NiRhTeO6 (space group P42nm), at 300 K by r²SCAN+U => lattice thermal conductivity along the a axis within a single 100 nm grain 14 W/(m·K), single-grain lattice thermal conductivity κl (b axis, 100 nm grain) 14 W/(m·K), c-axis lattice thermal conductivity of a single 100 nm grain 17 W/(m·K)